Compound, Space group, Theory, Result
GaTaZrC, P-6m2, r2SCAN, average QTAIM atomic volume of Zr 13.6 Å³; average QTAIM atomic volume of Ta 14.1 Å³; average QTAIM atomic volume of Ga 21.3 Å³; average QTAIM atomic volume of C 12.5 Å³
In2(SO4)3·5H2O, P-1, r²SCAN+rVV10, average QTAIM atomic volume of In 11.4 Å³; average QTAIM atomic volume of H 1.5 Å³; average QTAIM atomic volume of S 3.5 Å³; average QTAIM atomic volume of O 16.4 Å³